Computed values

HSE06 gives a (V_O + 2H) defect near the interface of Al2O3 with the Ge(001) substrate (0.4 Å deep in a-Al2O3 from interface 1 (top (001) surface of Ge)) (remark: one site in one model; this method missed its lab check) an isotropic Ge-73 hyperfine coupling of the atom with the most spin (charge state -1) of -384.1 MHz.